DFT results

Q: What does PBEsol on rescaled r2SCAN geometries give for a freestanding 1.07-nm-diameter nanowire oriented along the [110] direction of ZrN (Fm-3m) (24 atoms per repeat, as Zr12N12, in a competing nonmagnetic state) (remark: not checked against measurements; another spin state competes)?
A: The specific ballistic conductance G_b/A along the wire axis at T = 300 K is 0.599 ×10¹⁵ S/m².